Calculated properties

According to RPBE//r2SCAN+rVV10, the etch step (*N)2SiF2 + Cl2(g) → (*N)SiClF2 + *NCl (Cl2 breaking the Si-N back bond; once the site has reacted with 1 HF; the site also has a dative bond to *NH2) on β-Si3N4(0001) surface with 6.0 NH2 and 6.0 NH groups per nm² (A = 1.50 nm² per surface cell) (remark: r2SCAN+rVV10 missed its lab check on barriers; a higher saddle may lie on the way; a lower path may exist) has an activation barrier (from the adsorbed state) of 1.68 eV, a transition-state energy (relative to the separated reactants) of 1.75 eV, a reverse barrier (from an intermediate) of 0.70 eV and an overall barrier (largest rise from any state to a later one) of 2.02 eV.
According to r2SCAN on r2SCAN+rVV10 geometries, intact adsorbed hexafluorobutadiene on Mo(110)-(2×1) with 0.5 ML of O in threefold hollow sites (coverage 0.89 × 10¹⁴ cm⁻²) (remark: a bond of the surface opens) has a work function with the adsorbate of 5.55 eV.
According to r2SCAN (VASP), an interstitial chromium atom at an extrinsic-type stacking fault lying in the (111) plane of Ge in Fd-3m (+1 charge state, referenced to its preferred site in the bulk) (remark: not checked against measurements) has a site energy (0.5 Å from the fault's middle, beside 4 Ge) of -0.039 eV, a site energy (3.3 Å from the fault's middle, beside 2 Ge) of 0.251 eV, a site energy (3.3 Å from the fault's middle, beside 6 Ge) of -0.074 eV and a site energy (6.2 Å from the fault's middle, beside 4 Ge) of -0.028 eV.
At the r2SCAN+rVV10 with PBEsol's Born charges and ε∞ level, anatase TiO2 with 2 Mg for Ti and 2 O vacancies in 8 formula units (lowest arrangement found, stress-free, space group P21, the ideal anatase cell's axes a ≤ b, single domain at 0 K and fixed strain) (remark: this method missed its lab check; the anatase cell is probably only metastable; the anatase cell is partly reconstructed) shows a mean static permittivity of 18.9, a static permittivity along a of 15.8, a static permittivity along b of 18.4 and a static permittivity along c of 22.3.
According to r2SCAN with HSE06 band edges, a palladium substitutional on germanium in ordered Ge0.25Si0.75 in P-4m2 (chemically ordered alloy, growth conditions giving the lowest formation energy, Δμ(Pd) = -1.02 eV, Δμ(Ge) = 0 eV with respect to elemental Pd and Ge) (remark: not checked against measurements) has a formation energy with Fermi level at valence band top (charge +2) of 1.81 eV, a formation energy with Fermi level at valence band top (charge +1) of 1.77 eV, a formation energy with Fermi level at valence band top (charge 0) of 2.02 eV, a formation energy with Fermi level at valence band top (charge -1) of 2.89 eV and a formation energy with Fermi level in mid gap of 2.02 eV.
According to rev-vdW-DF2, the dissociation of adsorbed PF2 into adsorbed PF and F on the Al/Ir-terminated IrAl(110) surface (remark: the saddle has no imaginary mode on a rigid slab; an earlier saddle may be higher) has a P-F distance in the transition state (breaking bond) of 3.06 Å, a net Bader charge on the adsorbate in the transition state of -1.37 e and a zero-point correction to the forward barrier of -0.06 eV.
According to DD-RSH-CAM, a barium substitutional on silicon in zinc-blende Ge0.5Si0.5 (remark: not converged with the cell's size; a charge may not be stable) has a zero phonon line (hole capture at charge -1) of 0.65 eV.
According to B2GP-PLYP-D3(BJ)//ωB97X-D3(BJ), the reaction SbH2(SH)(g) + e⁻ → SbH2(g) + SH⁺(g) + 2e⁻ (remark: not checked against measurements) has a thermochemical threshold energy at 0 K of 12.76 eV.
At the HSE06 on r2SCAN geometries level, a Ga atom (with a share of the trapped electrons; neighbours O at 1.90, 1.98, 2.01 and 2.11 Å; nearest metal Ga at 2.61 Å; 1.56 Å from the defect) at an O vacancy (charge 0; the missing O was bonded to 3 Ga; nearest metals Ga at 1.4 Å, Ga at 1.6 Å, Ga at 2.3 Å, Ga at 3.4 Å and Zn at 3.4 Å) in amorphous oxide of Ga and Zn in the atomic ratio 2:1 (remark: such values missed their lab check; a learned potential made the glass) shows a quadrupole coupling C_Q of ⁷¹Ga of -10.8 MHz and a field-gradient asymmetry η of 0.50.
At the PBEsol ΔSCF on HSE06 geometries level, a Hf atom (bonded to 5 O at 2.04 to 2.21 Å and 1 Si at 2.93 Å; 1.9 Å from the defect's centre; 2.5 Å into the amorphous HfO2 from the interface) at an O vacancy (charge 0; 0.9 Å into the amorphous HfO2 from the interface) in a stack of HfO2 on Si(001) (remark: atoms' shifts narrowly missed their lab check; one small model of the interface; the frozen core made Hf's shifts 21% too large in test molecules) shows a core-level Hf 4f binding-energy shift (relative to the mean line inside the amorphous HfO2 without the defect) of -0.16 eV, an initial-state part of the Hf 4f shift (relative to the mean line inside the amorphous HfO2 without the defect) of 0.35 eV and a final-state (screening) part of the Hf 4f shift (relative to the mean line inside the amorphous HfO2 without the defect) of -0.51 eV.
At the DFT-PBEsol level, the Σ89 (850)[001] symmetric tilt grain boundary in fcc Al (remark: the same calculation in r2SCAN missed its lab check) shows a grain boundary energy of 0.541 J/m².
According to HSE06 on r2SCAN geometries, an O atom (bonded to 1 In, 1 Ga and 2 Zn at 1.90 to 2.23 Å) in amorphous In-Ga-Zn oxide (In:Ga:Zn = 3:1:2) (defect-free, quenched sample 7) (remark: such values missed their lab check; a learned potential made the glass) has a quadrupole coupling C_Q of ¹⁷O of 1.95 MHz.
According to detailed balance with unit sticking on optB88-vdW//rev-vdW-DF2, RuO4 adsorbed on the Ru (10-11) facet (remark: the same calculation in rev-vdW-DF2 missed its lab check on binding energies; some starts fell apart, so it may be short-lived) has a log10 of the desorption rate constant in s⁻¹ (200 °C) of -48.7, a log10 of the desorption rate constant in s⁻¹ (300 °C) of -37.3 and a log10 of the desorption rate constant in s⁻¹ (400 °C) of -29.4.
According to r2SCAN+rVV10 with PBEsol's Born charges and ε∞, a CaTiO3-based perovskite alloy with 4 La on the Ca sublattice and 4 Al on the Ti sublattice per 8 formula units (one stress-free quasi-random supercell, space group: P1, pseudocubic axes: a ≤ b ≤ c, single domain, temperature: 0 K, strain: fixed) (remark: this method missed its lab check; the perovskite cell's tilts and polarity may come from its cation order; r2SCAN+rVV10 overestimates undoped CaTiO3's permittivity) has a permittivity between fields of ±1 MV/cm (along c) of 47.0, a polarization induced by 1 MV/cm (along c, in the stiffer sense) of 3.94 μC/cm², an energy density stored at 1 MV/cm (along c, in the stiffer sense) of 1.95 J/cm³, a polarization induced by 1 MV/cm (along c, in the softer sense) of 4.20 μC/cm² and an energy density stored at 1 MV/cm (along c, in the softer sense) of 2.12 J/cm³.
According to r2SCAN + Boltzmann transport with a constant mean free path, La2Te5 in Cmcm (r2SCAN-optimized geometry with lattice parameters a < c < b) (remark: not checked against measurements; without dispersion, so weakly bound layers or chains may lie too far apart) has a transverse orbital magnetoresistance Δρ/ρ (averaged over three axes, with field times mean free path at 100 T nm) of 3.4 %, a transverse orbital magnetoresistance Δρ/ρ (averaged over three axes, with field times mean free path at 1000 T nm) of 200 %, a longitudinal orbital magnetoresistance Δρ/ρ (averaged over three axes, with field times mean free path at 100 T nm) of 4.4 % and a longitudinal orbital magnetoresistance Δρ/ρ (averaged over three axes, with field times mean free path at 1000 T nm) of 20 %.
According to r2SCAN (VASP), substitutional Bi solute on the P site at a coherent (111) twin boundary in BP in F-43m (rotational twin, charge state 0) has a shortest Bi-B distance (on the site nearest the fault plane) of 2.224 Å, a displacement of Bi off its site (on the site nearest the fault plane) of 0.02 Å, a Bader charge of Bi (far from the fault) of 0.4 e, a shortest Bi-B distance (far from the fault) of 2.221 Å, a displacement of Bi off its site (far from the fault) of 0.00 Å and a relaxation volume (far from the fault) of 13.9 Å³.